First-principles data

gas-phase reaction Ta(NEtMe)5 + H2O → Ta(NEtMe)4(OH) + HNEtMe by r2SCAN-D4//PBE0-D3(BJ) (remark: not checked against measurements; the reactants first form a complex; the barrier from the reactants' complex may be much higher) → one-step activation enthalpy at 298 K relative to the separated reactants -15.4 kJ/mol
the gas-phase reaction Zr(OtBu)4 + H2O → Zr(OH)(OtBu)3 + tBuOH by r2SCAN-D4//PBE0-D3(BJ) (remark: not checked against measurements; the saddle lies below the separated products; the reactants first form a complex; the barrier from the reactants' complex may be much higher) → one-step activation enthalpy at 298 K relative to the separated reactants -21.6 kJ/mol
the gas-phase reaction MnCp2 + H2O → MnCp(OH) + CpH by CCSD(T)//PBE0-D3(BJ) (remark: not checked against measurements; the saddle lies below the separated products; a ground state's spin is unsure; the barrier from the reactants' complex may be much higher) → one-step activation enthalpy at 298 K relative to the separated reactants 37.2 kJ/mol
AlCl3 + Si2H6 → AlHCl2 + SiH3SiH2Cl (gas-phase ligand exchange) by ωB97M-V//ωB97X-D3(BJ) (remark: not checked against measurements) → ΔH‡(298 K) relative to separated reactants on the singlet surface 61.7 kJ/mol
reaction SiCl4(g) + Si2H6(g) → SiH3SiCl3(g) + SiH3Cl(g) by PBE0-D3(BJ)//ωB97X-D3(BJ) (remark: not checked against measurements) → ΔH‡(298 K) relative to separated reactants on the singlet surface 238.8 kJ/mol
gas-phase oxygen atom transfer reaction OsO4 + CO → OsO3 + CO2 by ωB97M-V//ωB97X-D3(BJ) (remark: this method missed its lab check on activation energies; spin-contaminated) → ΔH‡(298 K) relative to separated reactants on the singlet surface 169.1 kJ/mol
the gas-phase reaction Ga(NEtMe)3 + H2O → Ga(NEtMe)2(OH) + HNEtMe by CCSD(T)//PBE0-D3(BJ) (remark: not checked against measurements; the reactants first form a complex; the barrier from the reactants' complex may be much higher) → one-step activation enthalpy at 298 K relative to the separated reactants -24.0 kJ/mol
the gas-phase reaction CH3CHNH → CH3CN + H2 by r2SCAN+rVV10//PBE0-D3(BJ) (remark: the same calculation in ωB97M-V missed its lab check on main-group barriers) → ΔH‡(298 K), single step 365.8 kJ/mol
gas-phase reaction AlMeCl2 + H2O → AlMeCl(OH) + HCl by ωB97M(2)//ωB97M-V (remark: not checked against measurements; the saddle lies below the separated products; the reactants first form a complex; the barrier from the reactants' complex may be much higher) → one-step activation enthalpy at 298 K relative to the separated reactants -8.4 kJ/mol
homogeneous gas reaction HfF4 + CH3 → HfF3 + CH3F (abstraction route) by CCSD(T)//ωB97X-D3(BJ) (remark: the same calculation in ωB97M-V missed its lab check on activation energies; strong spin-orbit coupling is left out; its basis overbinds saddles with such heavy atoms, so the barrier is probably too low) → activation enthalpy ΔH‡ at 298 K for the doublet pathway from isolated reactants 226.4 kJ/mol
protonolysis reaction BCl3(g) + (CH3)2NNH2(g) → BCl2NHN(CH3)2(g) + HCl(g) by ωB97M-V//ωB97X-D3(BJ) (remark: this method missed its lab check on activation energies) → ΔH‡(298 K) relative to separated reactants on the singlet surface 9.3 kJ/mol
the gas-phase protolysis In(CH3)3 + HCl → In(CH3)2Cl + CH4 by PBE0-D3(BJ)//ωB97X-D3(BJ) (remark: the same calculation in ωB97M-V missed its lab check on activation energies) → ΔH‡(298 K) relative to separated reactants on the singlet surface -2.7 kJ/mol
gas-phase reaction SiF3(NEtMe) → SiF3(NHMe) + C2H4 by ωB97M-V//PBE0-D3(BJ) (remark: not checked against measurements) → one-step activation enthalpy at 298 K 311.9 kJ/mol, Gibbs activation energy of the one-step reaction at 298 K and 1 bar 311 kJ/mol, Gibbs activation energy of the one-step reaction at 500 K and 1 bar 310 kJ/mol, Gibbs activation energy of the one-step reaction at 700 K and 1 bar 309 kJ/mol
gas-phase reaction InEt2(hmds) + NH3 → InEt(NH2)(hmds) + C2H6, hmds: bis(trimethylsilyl)amido by PBE0-D3(BJ) (remark: not checked against measurements; the barrier from the reactants' complex may be much higher) → one-step activation enthalpy at 298 K relative to the separated reactants 72.8 kJ/mol, S(TS) − ΣS(separated reactants) at 298 K and 1 bar, one step -164 J/(mol K)
gas-phase reaction Sn(NHMe)4 → SnH(NHMe)3 + HN=CH2 by CCSD(T)//PBE0-D3(BJ) (remark: not checked against measurements) → one-step activation enthalpy at 298 K 234.0 kJ/mol
gas-phase reaction Sn(OEt)2 → Sn(OH)(OEt) + C2H4 by r2SCAN-D4//PBE0-D3(BJ) (remark: not checked against measurements) → one-step activation enthalpy at 298 K 242.8 kJ/mol
gas-phase reaction TeH(NHtBu) → Te + tBuNH2 by r2SCAN-D4//PBE0-D3(BJ) (remark: not checked against measurements; the products need a change of spin) → one-step activation enthalpy at 298 K 128.9 kJ/mol
homogeneous gas reaction MoCl4 + SiH3 → MoCl3 + SiH3Cl (abstraction route) by ωB97M-V//ωB97X-D3(BJ) (remark: this method missed its lab check on activation energies) → activation enthalpy ΔH‡ at 298 K (quartet pathway, relative to isolated reactants) -54.7 kJ/mol
gas-phase protolysis Rh(CH2CHCHCH2)Cp + HCOOH → Rh(CH2CHCHCH2)(HCOO) + CpH by PBE0-D3(BJ)//ωB97X-D3(BJ) (remark: the same calculation in ωB97M-V missed its lab check on activation energies; the saddle lies below the separated products) → ΔH‡(298 K) relative to separated reactants on the singlet surface 103.6 kJ/mol
gas-phase oxygen atom transfer reaction Ru(C6H6) + N2O → RuO(C6H6) + N2 by r2SCAN-D4//ωB97X-D3(BJ) (ωB97X-V for some structures) (remark: the same calculation in ωB97M-V missed its lab check on activation energies) → ΔH‡(298 K) relative to separated reactants on the singlet surface -45.5 kJ/mol
the gas-phase reaction TiH(OEt)3 → Ti(OEt)2 + EtOH by ωB97M(2)//PBE0-D3(BJ) (remark: not checked against measurements; the saddle lies below the separated products; the program warned about an electronic state; the products need a change of spin) → one-step activation enthalpy at 298 K 238.9 kJ/mol
gas-phase reaction Al(CH3O)I2 → AlHI2 + HCHO by CCSD(T)//PBE0-D3(BJ) (remark: the same calculation in ωB97M-V missed its lab check on main-group barriers; the saddle lies below the separated products) → ΔH‡(298 K), single step 186.7 kJ/mol
gas-phase reaction cyclo[C(CH2CH3)CH2CH2CH2CH] → cyclo[C(CH2CH3)CHCH2CHCH] + H2 by CCSD(T)//PBE0-D3(BJ) (remark: the same calculation in ωB97M-V missed its lab check on main-group barriers) → ΔH‡(298 K), single step 248.0 kJ/mol
the gas-phase reaction Ir(acac)3 + H2 → IrH(acac)2 + Hacac, acac: acetylacetonato by ωB97M-V//PBE0-D3(BJ) (remark: not checked against measurements; oxidative addition wasn't searched) → one-step activation enthalpy at 298 K relative to the separated reactants 168.6 kJ/mol, ΔG‡ (298 K, 1 bar), one step, relative to separated reactants 196 kJ/mol, ΔG‡ (500 K, 1 bar), one step, relative to separated reactants 215 kJ/mol, ΔG‡ (700 K, 1 bar), one step, relative to separated reactants 234 kJ/mol
gas-phase reaction Se(OMe)2 + NH3 → Se(NH2)(OMe) + MeOH by PBE0-D3(BJ) (remark: not checked against measurements; the barrier from the reactants' complex may be much higher) → one-step activation enthalpy at 298 K relative to the separated reactants 119.0 kJ/mol, S(TS) − ΣS(separated reactants) at 298 K and 1 bar, one step -156 J/(mol K)
homogeneous gas reaction SiH2(CH3)2 + OH → SiH(CH3)2 + H2O (abstraction route) by CCSD(T)//ωB97X-D3(BJ) (remark: the same calculation in ωB97M-V missed its lab check on activation energies) → activation enthalpy ΔH‡ at 298 K for the doublet pathway from isolated reactants -6.6 kJ/mol
gas-phase reaction Sn(tBu)4 → SnH(tBu)3 + Me2C=CH2 by PBE0-D3(BJ) (remark: not checked against measurements) → one-step activation enthalpy at 298 K 328.4 kJ/mol, Δ‡S (one step, 298 K, 1 bar) 32 J/(mol K)
gas-phase reaction InMe2(NEtMe) → InMe2(NHMe) + C2H4 by r2SCAN-D4//PBE0-D3(BJ) (remark: not checked against measurements) → one-step activation enthalpy at 298 K 247.3 kJ/mol
gas-phase reaction CH3CH2OH + SiH(OSiH3)3 → H2 + Si(OSiH3)3(OCH2CH3), second reactant: a molecular model of a hydride; surface modeled: silica by PBE0-D3(BJ)//ωB97X-D3(BJ) (remark: not checked against measurements) → ΔH‡(298 K) relative to separated reactants on the singlet surface 99.1 kJ/mol
gas-phase reaction SiH3(NSi2H6) + NH3 → SiH3(NH2) + disilazane, NSi2H6: disilylamido by CCSD(T)//PBE0-D3(BJ) (remark: not checked against measurements; the barrier from the reactants' complex may be much higher) → one-step activation enthalpy at 298 K relative to the separated reactants 123.8 kJ/mol
gas-phase reaction Nb(NtBu)(NEt2)3 + SiH4 → Nb(NtBu)H(NEt2)2 + SiH3(NEt2) by ωB97M(2)//ωB97M-V (remark: not checked against measurements; the saddle lies below the separated products; a lower saddle may have been missed) → one-step activation enthalpy at 298 K relative to the separated reactants 48.8 kJ/mol
gas-phase reaction Se(OtBu)2 + H2O → Se(OH)(OtBu) + tBuOH by ωB97M(2)//PBE0-D3(BJ) (remark: not checked against measurements; the barrier from the reactants' complex may be much higher) → one-step activation enthalpy at 298 K relative to the separated reactants 135.6 kJ/mol